crystal	symmetry	system	theory	result
BiCdLi2MgSb	Pmm2, no. 25	+5.4% [001]/[100] shear strain	hybrid DFT (HSE06)	average nearest-neighbour interatomic distance 2.863 Å; minimum distance from Bi to its nearest neighbors 2.859 Å; maximum first-shell Bi–neighbour separation r_max 2.994 Å
AlAsNSc	R3m, no. 160	constrained to the GaAlNAs lattice	DFT (PBEsol)	average nearest-neighbour interatomic distance 2.088 Å; average Sc-site bond length (first coordination sphere) 2.083 Å
Hg5Mg2S7	R3m, no. 160	+4.5% [0001]/[1-100] shear strain	hybrid DFT (HSE06)	average nearest-neighbour interatomic distance 2.515 Å; minimum distance from Mg to its nearest neighbors 2.455 Å; maximum first-shell Mg–neighbour separation r_max 2.495 Å
Ag2ScBO4	I-4	+3.6% shear strain between [100] and [001]	DFT (r2SCAN)	average nearest-neighbour interatomic distance 1.764 Å; minimum distance from B to its nearest neighbors 1.483 Å; maximum first-shell B–neighbour separation r_max 1.485 Å
In3P2	R-3m	on the lattice of In3As2	DFT (r2SCAN)	average nearest-neighbour interatomic distance 2.770 Å; mean distance between the phosphorus site and the 6 closest atoms 2.799 Å
AlGa4Sb5	Imm2, no. 44	+2.25% [001]/[010] shear strain	DFT (r2SCAN)	average nearest-neighbour interatomic distance 2.647 Å; minimum distance from Sb to its nearest neighbors 2.642 Å; maximum first-shell Sb–neighbour separation r_max 2.686 Å
CoMoRu2	P4/mmm, no. 123	constrained to the TaRu2Co lattice	DFT (r2SCAN)	average nearest-neighbour interatomic distance 2.680 Å; mean distance between the molybdenum site and the 12 closest atoms 2.681 Å
AsCuGeS	R3m, no. 160	constrained to the CuGeAsSe lattice	DFT (r2SCAN)	average nearest-neighbour interatomic distance 2.338 Å; mean distance between the sulfur site and the 4 closest atoms 2.337 Å
cubic Cl3MgRb	-	(110) in-plane biaxial strain of +1%, no out-of-plane cell relaxation	DFT (r2SCAN)	average nearest-neighbour interatomic distance 2.723 Å; minimum distance from Rb to its nearest neighbors 3.540 Å; maximum first-shell Rb–neighbour separation r_max 3.575 Å
CInTi2	P6_3/mmc, no. 194	under uniaxial strain of -2.25% in the [0001] direction, other dimensions fixed	DFT (r2SCAN)	average nearest-neighbour interatomic distance 2.329 Å; minimum distance from Ti to its nearest neighbors 2.116 Å; maximum first-shell Ti–neighbour separation r_max 2.116 Å
Al2Mo3Ti3	Pmm2, no. 25	constrained to the W3Mo3Al2 lattice	DFT (r2SCAN)	average nearest-neighbour interatomic distance 2.529 Å; mean distance between the titanium site and the 14 closest atoms 2.881 Å
GeK2Na2O4	C2/m, no. 12	constrained to the K2Na2SnO4 lattice	DFT (r2SCAN)	average nearest-neighbour interatomic distance 2.152 Å; mean distance between the germanium site and the 6 closest atoms 2.072 Å
Nb3Te2	I4/mmm, no. 139	(001) in-plane biaxial strain of +2%, no out-of-plane cell relaxation	r²SCAN+D3(BJ)	average nearest-neighbour interatomic distance 2.907 Å; minimum distance from Te to its nearest neighbors 2.899 Å; maximum first-shell Te–neighbour separation r_max 2.950 Å
AlO4Ta	C2/m, no. 12	constrained to the GaTaO4 lattice	DFT (r2SCAN)	average nearest-neighbour interatomic distance 1.893 Å; mean distance between the aluminum site and the 6 closest atoms 1.958 Å
GeHgRb2Se4	I-42m, no. 121	(100) in-plane biaxial strain of -1.5%, no out-of-plane cell relaxation	DFT (r2SCAN)	average nearest-neighbour interatomic distance 2.686 Å; minimum distance from Hg to its nearest neighbors 2.707 Å; maximum first-shell Hg–neighbour separation r_max 2.707 Å
InSb	Cmcm, no. 63	(010) in-plane biaxial strain of +3.6%, no out-of-plane cell relaxation	DFT (r2SCAN)	average nearest-neighbour interatomic distance 2.981 Å; minimum distance from Sb to its nearest neighbors 2.862 Å; maximum first-shell Sb–neighbour separation r_max 4.331 Å